r2SCAN meta-GGA gives cesium copper cobalt oxide (Cs₃CuCoO₅) (P-1, no. 2) a largest site-resolved magnetic moment of 2.86 Bohr magnetons and a saturation magnetic polarisation J_s of 0.26 T.
r2SCAN+U predicts that CoMn(TeO3)2 (Pmc21) has a largest site-resolved magnetic moment of 4.22 Bohr magnetons, a saturation magnetic polarisation J_s of 0.23 T and an energy advantage of parallel spin alignment over the best alternative arrangement of -25 meV per magnetic atom.
DFT (PBE) gives orthorhombic perovskite EuCsBr₃ a largest site-resolved magnetic moment of 6.87 Bohr magnetons, a saturation magnetic polarisation J_s of 0.39 T and an energy advantage of parallel spin alignment over the best alternative arrangement of 1 meV per magnetic atom.
r2SCAN meta-GGA predicts that Fe3GaO6 (Pna21) has a largest site-resolved magnetic moment of 3.81 Bohr magnetons, a saturation magnetic polarisation J_s of 0.56 T and an energy advantage of parallel spin alignment over the best alternative arrangement of -260 meV per magnetic atom.
r2SCAN+U predicts that rubidium nickel oxide (RbNiO₂) (I-42d, no. 122) has a largest site-resolved magnetic moment of 1.80 Bohr magnetons, a saturation magnetic polarisation J_s of 0.00 T and an energy advantage of parallel spin alignment over the best alternative arrangement of -217 meV per magnetic atom.
DFT (PBE) gives intermetallic Mn₂Be₁₇ (R-3m, no. 166) a largest site-resolved magnetic moment of 2.45 Bohr magnetons, a saturation magnetic polarisation J_s of 0.33 T, an absolute value of the spin polarization at E_F of 28 % and an energy advantage of parallel spin alignment over the best alternative arrangement of 64 meV per magnetic atom.
DFT (PBE) predicts that V₃B₂O₈ (C2/m, no. 12) has a largest site-resolved magnetic moment of 1.08 Bohr magnetons, a saturation magnetic polarisation J_s of 0.00 T, an absolute value of the spin polarization at E_F of 0.0 % and an energy advantage of parallel spin alignment over the best alternative arrangement of -18 meV per magnetic atom.
r2SCAN+rVV10 predicts that sodium manganese selenide (Na₆MnSe₄) (P6₃mc, no. 186) has a largest site-resolved magnetic moment of 4.21 Bohr magnetons, a saturation magnetic polarisation J_s of 0.00 T and an energy advantage of parallel spin alignment over the best alternative arrangement of -1 meV per magnetic atom.
r2SCAN+U gives CrCo₂SbO₆ (R3, no. 146) a largest site-resolved magnetic moment of 2.59 Bohr magnetons, a saturation magnetic polarisation J_s of 0.33 T and an energy advantage of parallel spin alignment over the best alternative arrangement of -37 meV per magnetic atom.
r2SCAN+U gives Sr2MoO4 (Immm) a largest site-resolved magnetic moment of 1.01 Bohr magnetons, a saturation magnetic polarisation J_s of 0.00 T and an absolute value of the spin polarization at E_F of 0.0 %.
r2SCAN meta-GGA predicts that potassium copper fluoride (KCu₂F₅) (Cmmm, no. 65) has a largest site-resolved magnetic moment of 0.72 Bohr magnetons, a saturation magnetic polarisation J_s of 0.00 T and an energy advantage of parallel spin alignment over the best alternative arrangement of -82 meV per magnetic atom.
r2SCAN meta-GGA gives BaCo2Ga2 (I4/mmm) a largest site-resolved magnetic moment of 1.41 Bohr magnetons, a saturation magnetic polarisation J_s of 0.00 T, an absolute value of the spin polarization at E_F of 0.0 % and an energy advantage of parallel spin alignment over the best alternative arrangement of -56.8 meV per magnetic atom.
r2SCAN+rVV10 gives manganese fluoride (Mn₄F₁₃) (P1, no. 1) (remark: the magnetic order is undecided) a largest site-resolved magnetic moment of 3.28 Bohr magnetons, a saturation magnetic polarisation J_s of 0.06 T and an energy advantage of parallel spin alignment over the best alternative arrangement of 0.0 meV per magnetic atom.
r2SCAN+U gives sodium bismuth vanadium oxide (NaBiV₂O₆) (I4mm, no. 107) a largest site-resolved magnetic moment of 0.71 Bohr magnetons, a saturation magnetic polarisation J_s of 0.00 T and an energy advantage of parallel spin alignment over the best alternative arrangement of -10 meV per magnetic atom.
r2SCAN+U predicts that calcium manganese oxide (Ca₃MnO₄) (C2/m, no. 12) has a largest site-resolved magnetic moment of 4.30 Bohr magnetons, a saturation magnetic polarisation J_s of 0.00 T and an energy advantage of parallel spin alignment over the best alternative arrangement of -13 meV per magnetic atom.
r2SCAN+rVV10 predicts that nickel vanadium oxide (NiVO₃) (Pnma, no. 62) has a largest site-resolved magnetic moment of 1.56 Bohr magnetons, a saturation magnetic polarisation J_s of 0.00 T and an energy advantage of parallel spin alignment over the best alternative arrangement of -26.8 meV per magnetic atom.
r2SCAN+U predicts that calcium manganese chloride (CaMnCl₄) (I4₁/a, no. 88) has a largest site-resolved magnetic moment of 4.39 Bohr magnetons, a saturation magnetic polarisation J_s of 0.00 T and an energy advantage of parallel spin alignment over the best alternative arrangement of -2 meV per magnetic atom.
r2SCAN+U predicts that cobalt manganese oxide (CoMn₂O₄) (I4₁/a, no. 88) has a largest site-resolved magnetic moment of 3.36 Bohr magnetons, a saturation magnetic polarisation J_s of 0.77 T and an energy advantage of parallel spin alignment over the best alternative arrangement of -44 meV per magnetic atom. Experimentally, CoMn2O4 (spinel) has a saturation moment per atom of 0.014 μB (4 K).
r2SCAN meta-GGA predicts that V₆ScGe₄Sb₂ (P6/mmm, no. 191) has a largest site-resolved magnetic moment of 0.10 Bohr magnetons, a saturation magnetic polarisation J_s of 0.04 T, an absolute value of the spin polarization at E_F of 25 % and an energy advantage of parallel spin alignment over the best alternative arrangement of 0.0 meV per magnetic atom.
r2SCAN+rVV10 gives lithium iron selenide (LiFeSe₂) (Pc, no. 7) a largest site-resolved magnetic moment of 3.50 Bohr magnetons, a saturation magnetic polarisation J_s of 0.00 T and an energy advantage of parallel spin alignment over the best alternative arrangement of -249 meV per magnetic atom.
r2SCAN meta-GGA gives nickel manganese rhodium oxide (Ni₂MnRhO₆) (R3, no. 146) a largest site-resolved magnetic moment of 2.43 Bohr magnetons, a saturation magnetic polarisation J_s of 0.00 T, an absolute value of the spin polarization at E_F of 100 % and an energy advantage of parallel spin alignment over the best alternative arrangement of -51 meV per magnetic atom.
r2SCAN+U predicts that potassium cobalt fluoride (K₃CoF₆) (P2/m, no. 10) has a largest site-resolved magnetic moment of 3.16 Bohr magnetons, a saturation magnetic polarisation J_s of 0.00 T and an energy advantage of parallel spin alignment over the best alternative arrangement of -1 meV per magnetic atom.
DFT (PBEsol) gives Co₂Li₂GeS₅ (C2, no. 5) a largest site-resolved magnetic moment of 1.52 Bohr magnetons, a saturation magnetic polarisation J_s of 0.00 T and an energy advantage of parallel spin alignment over the best alternative arrangement of -118 meV per magnetic atom.
r2SCAN+rVV10 gives AgTaCl7 (P21/m) (remark: the magnetic order is undecided) a largest site-resolved magnetic moment of 0.38 Bohr magnetons, a saturation magnetic polarisation J_s of 0.05 T and an energy advantage of parallel spin alignment over the best alternative arrangement of 0.0 meV per magnetic atom.
r2SCAN meta-GGA gives IrK₄O₃Te (P4₂/mmc, no. 131) a largest site-resolved magnetic moment of 0.55 Bohr magnetons, a saturation magnetic polarisation J_s of 0.00 T, an absolute value of the spin polarization at E_F of 0.0 % and an energy advantage of parallel spin alignment over the best alternative arrangement of -28.9 meV per magnetic atom.
DFT (PBE) gives lanthanum nickel zirconium oxide (La₂NiZrO₆) (P2₁/c, no. 14) a largest site-resolved magnetic moment of 1.55 Bohr magnetons, a saturation magnetic polarisation J_s of 0.00 T and an energy advantage of parallel spin alignment over the best alternative arrangement of -13 meV per magnetic atom.
r2SCAN meta-GGA predicts that V3BrCl5 (Cm) has a largest site-resolved magnetic moment of 2.45 Bohr magnetons, a saturation magnetic polarisation J_s of 0.00 T and an energy advantage of parallel spin alignment over the best alternative arrangement of -12.8 meV per magnetic atom.
r2SCANh predicts that potassium manganese oxide (KMnO₂) (P2₁/m, no. 11) has a largest site-resolved magnetic moment of 3.25 Bohr magnetons, a saturation magnetic polarisation J_s of 0.00 T and an energy advantage of parallel spin alignment over the best alternative arrangement of -59 meV per magnetic atom.
DFT (PBE) predicts that Ru₄GdSi₃B (P4/nmm, no. 129) has a largest site-resolved magnetic moment of 6.95 Bohr magnetons, an absolute value of the spin polarization at E_F of 2 % and an energy advantage of parallel spin alignment over the best alternative arrangement of 0.0 meV per magnetic atom.
r2SCAN+U predicts that KFeIr2O8 (P2/c) has a largest site-resolved magnetic moment of 3.89 Bohr magnetons, a saturation magnetic polarisation J_s of 0.00 T and an energy advantage of parallel spin alignment over the best alternative arrangement of -31 meV per magnetic atom.
r2SCAN+U predicts that copper titanium fluoride (Cu₂TiF₇) (P2₁, no. 4) has a largest site-resolved magnetic moment of 0.47 Bohr magnetons, a saturation magnetic polarisation J_s of 0.09 T, an absolute value of the spin polarization at E_F of 100 % and an energy advantage of parallel spin alignment over the best alternative arrangement of 22.1 meV per magnetic atom.
r2SCAN+rVV10 gives europium bismuth oxide (EuBiO₄) (P2/c, no. 13) a largest site-resolved magnetic moment of 5.94 Bohr magnetons, a saturation magnetic polarisation J_s of 0.00 T and an energy advantage of parallel spin alignment over the best alternative arrangement of -2 meV per magnetic atom.